First-principles data

| crystal | symmetry | system | method | calculated band gap [eV] | lab value |
|---|---|---|---|---|---|
| Mo3 S9 Se1 W2 | #8 | 2D sheet, thickness 1 layer | HSE06+D3(BJ) | 2.2 | - |
| (1 1 0) As1 Ca2 P1 Sn2 surface | #99 | 5.9 Å thin film | DFT-HSE06 | 0.0 | - |
| Al1 As1 Ga2 Sb2 | #1 | - | WC | 0.2 | - |
| Sr6Rh2Ag | P-31m | (11-20) surface, 14.7 Å film | DFT-HSE06 | 0.0 | - |
| AlNbCN | P3m1 | - | DFT (LDA) | 0.0 | - |
| (1 0 1) TlSe-type TlS surface | - | 7.7 Å thin film | HSE06@PBE | 2.1 | bulk TlS (I4/mcm): band gap 0.9 eV |
| Cu1 F6 Na1 Ti1 | #149 | - | PBE0 | 3.4 | - |
| (1 1 0) Cs1 H1 O1 surface | #62 | 9.2 Å thin film | r2SCAN+rVV10 | 3.4 | - |